Simulation summary

Within r2SCAN, cobalt metatitanate (R3c) is found to have a magnetization M of 0.00 μB/atom.
Sc at the Si position in willemite (zinc silicate) was studied in r2SCAN, against HSE06's band edges, where its acceptor charge transition level referenced to the VBM equals 1.89 eV, its depth of the deepest CTL from the closest band edge equals 1.89 eV, its photon energy ħω_max at the maximum of the defect emission band equals 1.94 eV and its classical carrier capture barrier ΔE_b equals 0.93 eV.